DFT results

monoclinic CsRbCdMg2O4 [Cm, No. 8] | DFT-PBEsol | mean electron effective mass: 0.34 m_e
rhombohedral MgCd2ZnSe4 [R3m, No. 160] | r2SCAN+D4 | mean electron effective mass: 0.13 m_e
trigonal GeAs4STe6 [P-3m1, No. 164] | DFT-r2SCAN | mean electron effective mass: 0.19 m_e
orthorhombic calcium selenate [Pmn21, No. 31] | DFT-r2SCAN | mean electron effective mass: 0.60 m_e
AuBiW2O8 [I-4] | DFT-r2SCAN (remark: doubtful: two programs disagree under PBEsol) | mean electron effective mass: 1.11 m_e
tetragonal Li2BaSe2 [I4/mmm, No. 139] | DFT-r2SCAN (remark: doubtful) | mean electron effective mass: 0.50 m_e
monoclinic ScBi2S4Br [C2/m, No. 12] | DFT-r2SCAN | mean electron effective mass: 0.56 m_e
triclinic KRbZrClI3Br2 [P1, No. 1] | DFT-PBEsol (remark: doubtful) | mean electron effective mass: 1.25 m_e
tetragonal Cd4S2SeTe [P-4m2, No. 115] | r2SCAN+D3(BJ)-ATM | mean electron effective mass: 0.12 m_e
monoclinic Sr2Sn4Te5S [C2/m, No. 12] | DFT-PBEsol | mean electron effective mass: 0.14 m_e
tetragonal Cu4TiSe4 [I-42m, No. 121] | DFT-PBEsol | mean electron effective mass: 0.83 m_e
orthorhombic aluminum arsenate [Cmmm, No. 65] | DFT (LDA) | mean electron effective mass: 0.29 m_e
CsRbLi2Zn2O4 [C222] | DFT-r2SCAN | mean electron effective mass: 0.34 m_e
monoclinic Ba5SrS2Se4 [C2/m, No. 12] | DFT (LDA) (remark: doubtful) | mean electron effective mass: 0.38 m_e
cubic NbFeAs [F-43m, No. 216] | DFT (LDA) | mean electron effective mass: 0.29 m_e
BeSiP2 [Pna21] | DFT-r2SCAN | mean electron effective mass: 0.34 m_e